When Ru(10-11) with an adlayer of O atoms (0.93 nm² cell) is calculated with optB88-vdW//rev-vdW-DF2, the mean formation energy per adsorbate (1.1 per nm², against O2(g)) is -3.14 eV, the mean formation energy per adsorbate (4.3 per nm², against O2(g)) is -3.06 eV, the mean formation energy per adsorbate (7.6 per nm², against O2(g)) is -2.89 eV, the mean formation energy per adsorbate (9.7 per nm², against O2(g)) is -2.69 eV, the mean formation energy per adsorbate (11.9 per nm², against O2(g)) is -2.48 eV and the mean formation energy per adsorbate (15.1 per nm², against O2(g)) is -2.18 eV. When an adlayer of CHC on Si-terminated NbSi2(10-12) (1.53 nm² cell) is calculated with rev-vdW-DF2 (remark: not checked against measurements; the surface itself rearranges), the mean formation energy per adsorbate (6.5 per nm², against CH4(g) and H2(g)) is 2.87 eV, the mean formation energy per adsorbate (7.8 per nm², against CH4(g) and H2(g)) is 2.99 eV and the mean formation energy per adsorbate (9.1 per nm², against CH4(g) and H2(g)) is 3.07 eV. We ran optB88-vdW//rev-vdW-DF2 on I/MoSi2(10-11) (atomic adlayer, Si-terminated hexagonal-phase substrate) (1.07 nm² cell) (remark: not checked against measurements) and found that its mean formation energy per adsorbate (5.6 per nm², against I2(g)) is -1.31 eV. We ran RPBE//rev-vdW-DF2 on an adlayer of Al(CH3) on Al-terminated θ-CuAl2(001) (1.46 nm² cell) (remark: not checked against measurements) and found that its mean formation energy per adsorbate (0.7 per nm², against Al(s), CH4(g) and H2(g)) is 0.63 eV and its mean formation energy per adsorbate (9.6 per nm², against Al(s), CH4(g) and H2(g)) is 0.91 eV. When an adlayer of atomic I on Si-terminated IrSi(011) (axes b < a < c) (1.57 nm² cell) is calculated with RPBE//rev-vdW-DF2 (remark: not checked against measurements), the mean formation energy per adsorbate (0.6 per nm², against I2(g)) is -1.15 eV, the mean formation energy per adsorbate (2.5 per nm², against I2(g)) is -1.06 eV, the mean formation energy per adsorbate (3.8 per nm², against I2(g)) is -1.02 eV, the mean formation energy per adsorbate (5.1 per nm², against I2(g)) is -0.97 eV, the mean formation energy per adsorbate (6.4 per nm², against I2(g)) is -0.81 eV and the mean formation energy per adsorbate (7.6 per nm², against I2(g)) is -0.71 eV. We ran optB88-vdW//rev-vdW-DF2 on an adlayer of HCOO on Rh(111) (1.01 nm² cell) and found that its mean formation energy per adsorbate (1.0 per nm², against H2O(g), CH4(g) and H2(g)) is 0.98 eV, its mean formation energy per adsorbate (3.0 per nm², against H2O(g), CH4(g) and H2(g)) is 0.94 eV, its mean formation energy per adsorbate (5.0 per nm², against H2O(g), CH4(g) and H2(g)) is 0.95 eV, its mean formation energy per adsorbate (6.0 per nm², against H2O(g), CH4(g) and H2(g)) is 0.95 eV, its mean formation energy per adsorbate (7.0 per nm², against H2O(g), CH4(g) and H2(g)) is 0.96 eV and its mean formation energy per adsorbate (7.9 per nm², against H2O(g), CH4(g) and H2(g)) is 1.00 eV. When Mo(111) with an adlayer of C atoms (1.2 nm² cell) is calculated with rev-vdW-DF2, the mean formation energy per adsorbate (0.8 per nm², against CH4(g) and H2(g)) is 1.15 eV. We ran r2SCAN+rVV10//rev-vdW-DF2 on Al(CH3) on Al3Sc(111) with mixed Al/Sc termination (1.16 nm² cell) (remark: not checked against measurements; at best metastable in rev-vdW-DF2; a forced packing, past saturation) and found that its mean formation energy per adsorbate (11.2 per nm², against Al(s), CH4(g) and H2(g)) is 0.71 eV. We ran optB88-vdW//rev-vdW-DF2 on an adlayer of Me-amd on Si-terminated CoSi2(111) (1.49 nm² cell, Me-amd: N,N'-dimethylacetamidinate) (remark: not checked against measurements; the surface itself rearranges; the thin slab's top layer has slid) and found that its mean formation energy per adsorbate (4.0 per nm², against CH4(g), NH3(g) and H2(g)) is 3.54 eV. When Cl-covered TiN(100) surface with N/Ti termination (atomic Cl adlayer) (1.07 nm² cell) is calculated with rev-vdW-DF2 (remark: not checked against measurements; a forced packing, past saturation), the mean formation energy per adsorbate (13.0 per nm², against Cl2(g)) is -1.25 eV and the mean formation energy per adsorbate (14.9 per nm², against Cl2(g)) is -0.70 eV. When H-covered Ti5Si3(0001) surface with Si/Ti termination (atomic H adlayer) (1.44 nm² cell) is calculated with RPBE//rev-vdW-DF2 (remark: not checked against measurements; lies above a mixture of thinner and denser layers in rev-vdW-DF2; its magnetic state may differ from rev-vdW-DF2's), the mean formation energy per adsorbate (8.3 per nm², against H2(g)) is -0.38 eV and the mean formation energy per adsorbate (12.5 per nm², against H2(g)) is -0.26 eV. We ran optB88-vdW//rev-vdW-DF2 on SiH3 adlayer on the W(110) surface (1.14 nm² cell) (remark: lies above a mixture of thinner and denser layers in rev-vdW-DF2) and found that its mean formation energy per adsorbate (1.8 per nm², against SiH4(g) and H2(g)) is -2.21 eV and its mean formation energy per adsorbate (2.6 per nm², against SiH4(g) and H2(g)) is -2.20 eV. When an adlayer of Cp on Si-terminated ZrSi2(021) (axes c < a < b) (1.53 nm² cell) is calculated with r2SCAN+rVV10//rev-vdW-DF2 (remark: not checked against measurements), the mean formation energy per adsorbate (0.7 per nm², against CH4(g) and H2(g)) is 5.70 eV, the mean formation energy per adsorbate (1.3 per nm², against CH4(g) and H2(g)) is 5.72 eV, the mean formation energy per adsorbate (2.0 per nm², against CH4(g) and H2(g)) is 5.83 eV, the mean formation energy per adsorbate (2.6 per nm², against CH4(g) and H2(g)) is 6.04 eV, the mean formation energy per adsorbate (3.3 per nm², against CH4(g) and H2(g)) is 6.18 eV and the mean formation energy per adsorbate (3.9 per nm², against CH4(g) and H2(g)) is 6.27 eV. We ran optB88-vdW//rev-vdW-DF2 on an adlayer of atomic H on Si-terminated tetragonal WSi2(112) (1.24 nm² cell) (remark: not checked against measurements) and found that its mean formation energy per adsorbate (16.9 per nm², against H2(g)) is -0.17 eV. We ran RPBE//rev-vdW-DF2 on the Al-terminated (110) facet of γ-phase TiAl with adsorbed C atoms (1.37 nm² cell) (remark: not checked against measurements; a forced packing, past saturation) and found that its mean formation energy per adsorbate (12.4 per nm², against CH4(g) and H2(g)) is 2.46 eV. When an adsorbed layer of CH3O on Si-terminated Mo3Si(110) (1.35 nm² cell) is calculated with RPBE//rev-vdW-DF2 (remark: not checked against measurements; the surface itself rearranges; at best metastable in rev-vdW-DF2; may be far too high, as forms that rebuild the surface were set aside), the mean formation energy per adsorbate (13.3 per nm², against CH4(g), H2O(g) and H2(g)) is 2.12 eV and the mean formation energy per adsorbate (14.0 per nm², against CH4(g), H2O(g) and H2(g)) is 2.40 eV. We ran optB88-vdW//rev-vdW-DF2 on an adlayer of CH on Al/Ir-terminated IrAl(110) (1.02 nm² cell) (remark: not checked against measurements) and found that its mean formation energy per adsorbate (1.0 per nm², against CH4(g) and H2(g)) is 1.54 eV, its mean formation energy per adsorbate (3.9 per nm², against CH4(g) and H2(g)) is 1.64 eV, its mean formation energy per adsorbate (5.9 per nm², against CH4(g) and H2(g)) is 1.72 eV and its mean formation energy per adsorbate (11.7 per nm², against CH4(g) and H2(g)) is 2.14 eV. When iodine adatom layer on the aluminum-terminated NiAl(100) surface (1.0 nm² cell) is calculated with optB88-vdW//rev-vdW-DF2 (remark: not checked against measurements), the mean formation energy per adsorbate (1.0 per nm², against I2(g)) is -2.24 eV, the mean formation energy per adsorbate (2.0 per nm², against I2(g)) is -2.26 eV, the mean formation energy per adsorbate (3.0 per nm², against I2(g)) is -2.25 eV, the mean formation energy per adsorbate (4.0 per nm², against I2(g)) is -2.26 eV, the mean formation energy per adsorbate (5.0 per nm², against I2(g)) is -2.19 eV and the mean formation energy per adsorbate (6.0 per nm², against I2(g)) is -2.12 eV. When an adlayer of Cp on Ir(211) (1.82 nm² cell) is calculated with RPBE//rev-vdW-DF2 (remark: not checked against measurements), the mean formation energy per adsorbate (3.8 per nm², against CH4(g) and H2(g)) is 6.41 eV. We ran r2SCAN+rVV10//rev-vdW-DF2 on a layer of adsorbed NH2 on N-terminated ε-TaN(10-11) (1.12 nm² cell) (remark: not checked against measurements; lies above a mixture of thinner and denser layers in rev-vdW-DF2) and found that its mean formation energy per adsorbate (5.4 per nm², against NH3(g) and H2(g)) is -1.72 eV. We ran r2SCAN+rVV10//rev-vdW-DF2 on an adlayer of Me-amd on Sc/Si-terminated ScSi(010) (axes c < a < b) (1.6 nm² cell, Me-amd: N,N'-dimethylacetamidinate) (remark: not checked against measurements) and found that its mean formation energy per adsorbate (0.6 per nm², against CH4(g), NH3(g) and H2(g)) is 2.48 eV, its mean formation energy per adsorbate (1.3 per nm², against CH4(g), NH3(g) and H2(g)) is 2.45 eV, its mean formation energy per adsorbate (1.9 per nm², against CH4(g), NH3(g) and H2(g)) is 2.43 eV, its mean formation energy per adsorbate (2.5 per nm², against CH4(g), NH3(g) and H2(g)) is 2.44 eV, its mean formation energy per adsorbate (3.1 per nm², against CH4(g), NH3(g) and H2(g)) is 2.43 eV and its mean formation energy per adsorbate (3.8 per nm², against CH4(g), NH3(g) and H2(g)) is 2.73 eV. When an adlayer of atomic N on Cu(111) (0.9 nm² cell) is calculated with optB88-vdW//rev-vdW-DF2 (remark: the surface itself rearranges), the mean formation energy per adsorbate (4.4 per nm², against N2(g)) is 0.95 eV and the mean formation energy per adsorbate (6.7 per nm², against N2(g)) is 0.97 eV. When NH2 adlayer on the Ni-terminated δ-Ni2Si(100) surface (lattice parameters b < a < c) (1.05 nm² cell) is calculated with r2SCAN+rVV10//rev-vdW-DF2 (remark: not checked against measurements), the mean formation energy per adsorbate (1.0 per nm², against NH3(g) and H2(g)) is -0.93 eV, the mean formation energy per adsorbate (3.8 per nm², against NH3(g) and H2(g)) is -0.75 eV, the mean formation energy per adsorbate (5.7 per nm², against NH3(g) and H2(g)) is -0.59 eV, the mean formation energy per adsorbate (7.6 per nm², against NH3(g) and H2(g)) is -0.49 eV and the mean formation energy per adsorbate (9.6 per nm², against NH3(g) and H2(g)) is -0.32 eV. When P-covered CoAl(110) surface with Al/Co termination (atomic P adlayer) (0.91 nm² cell) is calculated with optB88-vdW//rev-vdW-DF2 (remark: not checked against measurements), the mean formation energy per adsorbate (13.2 per nm², against PH3(g) and H2(g)) is -0.94 eV, the mean formation energy per adsorbate (15.4 per nm², against PH3(g) and H2(g)) is -0.83 eV and the mean formation energy per adsorbate (17.6 per nm², against PH3(g) and H2(g)) is -0.74 eV. We ran optB88-vdW//rev-vdW-DF2 on phosphorus adatom layer on the aluminum-terminated RuAl(100) surface (1.07 nm² cell) (remark: not checked against measurements) and found that its mean formation energy per adsorbate (0.9 per nm², against PH3(g) and H2(g)) is -1.29 eV, its mean formation energy per adsorbate (3.7 per nm², against PH3(g) and H2(g)) is -1.11 eV, its mean formation energy per adsorbate (5.6 per nm², against PH3(g) and H2(g)) is -0.84 eV, its mean formation energy per adsorbate (9.3 per nm², against PH3(g) and H2(g)) is -0.57 eV, its mean formation energy per adsorbate (11.2 per nm², against PH3(g) and H2(g)) is -0.48 eV and its mean formation energy per adsorbate (13.0 per nm², against PH3(g) and H2(g)) is -0.46 eV. When CN on NiSi(111) with mixed Ni/Si termination (1.16 nm² cell) is calculated with optB88-vdW//rev-vdW-DF2 (remark: not checked against measurements; the surface itself rearranges; at best metastable in rev-vdW-DF2), the mean formation energy per adsorbate (13.8 per nm², against CH4(g), NH3(g) and H2(g)) is 3.11 eV. We ran optB88-vdW//rev-vdW-DF2 on an atomic carbon overlayer on the Si/Ti-terminated (131) surface of C54-phase TiSi2 (a < b < c setting) (1.11 nm² cell) (remark: not checked against measurements; the surface itself rearranges; at best metastable in rev-vdW-DF2) and found that its mean formation energy per adsorbate (11.8 per nm², against CH4(g) and H2(g)) is 1.91 eV. We ran r2SCAN+rVV10//rev-vdW-DF2 on an adlayer of NiCp on Si-terminated NiSi2(111) (1.54 nm² cell) (remark: not checked against measurements; the surface itself rearranges; at best metastable in rev-vdW-DF2) and found that its mean formation energy per adsorbate (5.2 per nm², against Ni(s), CH4(g) and H2(g)) is 6.55 eV. When CHC adlayer on the Ni(111) surface (0.85 nm² cell) is calculated with optB88-vdW//rev-vdW-DF2 (remark: not checked against measurements; the surface itself rearranges), the mean formation energy per adsorbate (8.3 per nm², against CH4(g) and H2(g)) is 3.14 eV and the mean formation energy per adsorbate (9.4 per nm², against CH4(g) and H2(g)) is 3.50 eV. When an adlayer of SiF on Pt(111) (1.29 nm² cell) is calculated with r2SCAN+rVV10//rev-vdW-DF2 (remark: the surface itself rearranges), the mean formation energy per adsorbate (7.0 per nm², against HF(g), SiH4(g) and H2(g)) is -3.60 eV. We ran r2SCAN+rVV10//rev-vdW-DF2 on an adlayer of C2H5 on Al-terminated Al3Ti(110) (1.4 nm² cell) (remark: not checked against measurements; the surface itself rearranges; may be far too high, as forms that rebuild the surface were set aside) and found that its mean formation energy per adsorbate (8.6 per nm², against CH4(g) and H2(g)) is 1.74 eV. We ran RPBE//rev-vdW-DF2 on an adlayer of CH3C on Si-terminated Mo5Si3(110) (1.01 nm² cell) (remark: not checked against measurements; at best metastable in rev-vdW-DF2; a forced packing, past saturation) and found that its mean formation energy per adsorbate (10.9 per nm², against CH4(g) and H2(g)) is 3.39 eV and its mean formation energy per adsorbate (11.9 per nm², against CH4(g) and H2(g)) is 3.76 eV.